{"compound": "Pb4SnSe3Te2", "space_group": "R3m", "method": "r²SCAN", "volume [Å3/atom]": 31.1}